Simulation summary

crystal	space group	theory	N(E) within ~0.4 eV of EF [states/eV per atom]	near-EF spin polarization [%]	maximum site-projected spin moment [Bohr magnetons]
tetragonal Mn2FeGaN	P4/mmm	DFT-PBEsol	0.865	-18.66	1.033